First-principles data

HSE06 on r²SCAN+rVV10 geometries gives a vacancy of O at the 180° domain wall on (010) in polar orthorhombic (Pca21) Hf0.5Zr0.5O2 (with the tetragonal pattern reversed and the polar layers in register, which is locally Pbca, cations ordered in planes that alternate along c, at +1% biaxial strain across the polar axis, charge 0, defect at (0.25, 0.25, 0.25) of the non-polar parent's cell, 4-fold O site, one defect per 53 Å² of wall, wall moving with oxygen crossing the cation plane) (remark: not checked against measurements) a barrier for the wall to step through the defect (easier direction) of 0.930 eV, a barrier for the wall to step through the defect (harder direction) of 0.939 eV, a highest overall climb for the wall to pass the defect (easier direction) of 0.930 eV, a highest overall climb for the wall to pass the defect (harder direction) of 0.939 eV and a barrier for the same area of wall without the defect of 0.897 eV.

HSE06 on r²SCAN+rVV10 geometries predicts that La in place of Al at the 180° domain wall on (11-20) in wurtzite AlN (the armchair inversion boundary, charge 0, one defect per 107 Å² of wall, wall moving held flat) (remark: not checked against measurements) has a barrier for the wall to step through the defect (easier direction) of 1.837 eV, a barrier for the wall to step through the defect (harder direction) of 1.837 eV, a highest overall climb for the wall to pass the defect (easier direction) of 2.216 eV, a highest overall climb for the wall to pass the defect (harder direction) of 2.217 eV and a barrier for the same area of wall without the defect of 2.017 eV.